Simulation summary

Within PBEsol, a TaCo₃(0001) slab (#194) (6.2 Å thick layer) is found to have an E_vac − E_F of 4.97 eV. TiTaIn₂ (#123) was studied in HSE06, where its computed E_g equals 0.00 eV. Within evGW@r2SCAN, RbHI₂ (#140) is found to have a computed E_g of 6.59 eV. Within HSE06, a silicon-for-arsenic substitution (Si_{As}) in luzonite Cu₃AsS₄ (substitution level 1/4) is found to have an electronic density of states near the Fermi level (within about 0.4 eV) of 0.264 states/eV per atom. Within PBEsol, the (100) face of barium cobaltate (BaCoO₃) (#63) (11.4 Å thick layer) (remark: doubtful) is found to have an E_vac − E_F of 4.26 eV. A dysprosium-for-yttrium substitution (Dy_{Y}) in yttrium vanadate (YVO₄) (#141) (substitution level 1/6) was studied in PBE0 (remark: doubtful), where its computed largest gap near E_F equals 5.083 eV. In experiments on undoped YVO4 (I41/amd), the band gap is 3.8 eV. a Zr₆In₂N(111) slab (#225) (5.1 Å thick layer) was studied in optPBE-vdW (remark: doubtful: it includes the strain energy of another functional's geometry), where its surface energy γ equals 1.62 J/m^2. Within rVV10, a germanium-for-sulfur substitution (Ge_{S}) in β-gallium monosulfide (substitution level 1/16) is found to have a substitution energy E_sub of 3.07 eV. Sc₂CrC₂ (#12) was studied in r²SCAN, where its formation energy from the elements equals -0.46 eV per atom. Pd₇SnP₂Te₂ (#139) was studied in LDA (remark: doubtful: it includes the strain energy of another functional's geometry), where its formation energy from the elements equals -0.47 eV per atom. Sc₅PtAu₄ (#123) was studied in r²SCAN, where its electronic density of states near the Fermi level (within about 0.4 eV) equals 0.712 states/eV per atom. A lead-for-indium substitution (Pb_{In}) in a sheet of ordered In₀.₅Ga₀.₅Se₀.₅Te₀.₅ (substitution level 1/9) was studied in PET-OMat-S (machine-learned potential), where its substitution energy E_sub equals 0.73 eV.